compound	symmetry	case	functional	remark	result
4H-SiC	-	vacancy–Al defect pair (V_C–Al_Si), ground-state configuration in each charge state	DFT-HSE06	not checked against measurements	hydrostatic strain-induced shift in formation energy for charge state q = 0 at ΔV/V = -1.5% 25 meV; hydrostatic strain-induced shift in formation energy for charge state q = 0 at ΔV/V = +1.5% -36 meV; ΔE_form (-2% biaxial strain, (001) plane, q = 0) -205 meV; ΔE_form (+2% biaxial strain, (001) plane, q = 0) 43 meV; change in defect formation energy at -1% strain under uniaxial stress along [100] for charge state 0, most favorable orientation -55 meV; change in defect formation energy at +1% strain under uniaxial stress along [100] for charge state 0, most favorable orientation 5 meV
HfO2	Pca21	C on O's site next to La on Hf's site, in its lowest form at each charge	DFT-HSE06	not checked against measurements	change in defect formation energy at -1.5% volumetric strain under hydrostatic deformation, charge state +1, Fermi level at the VBM 351 meV; change in defect formation energy at +1.5% volumetric strain under hydrostatic deformation, charge state +1, Fermi level at the VBM -357 meV; change in defect formation energy at -2% biaxial strain in the (001) plane for charge state +1, with the Fermi level at the VBM 847 meV; change in defect formation energy at +2% biaxial strain in the (001) plane for charge state +1, with the Fermi level at the VBM -849 meV; strain-induced shift in formation energy for charge state q = +1 with EF at the valence band maximum, uniaxial stress along [100], ε = -1% 264 meV; strain-induced shift in formation energy for charge state q = +1 with EF at the valence band maximum, uniaxial stress along [100], ε = +1% -267 meV